Calculations on dwornikite (H2NiSO5) (-1% [001] uniaxial strain) with LDA yield a largest spin moment on one atom of 1.597 μB. With SevenNet-l3i5 (machine-learned potential), we obtain for InBPSb (space group Pmm2) an energy of formation of 0.0 eV/atom. With PBE+U, we obtain for Pb2ZrTiO6 (space group Amm2, No. 38) (ε_biax = -1.5% in the (001) plane) a mean electron mass of 0.34 m_e. Calculations on an atomically thin sheet of WTe2 (biaxial strain ε_∥ = +1%) with optB86b-vdW yield an energy relative to the unstrained cell of 2.350 meV/atom and a mean in-plane stress, positive in tension of 1.061 N/m.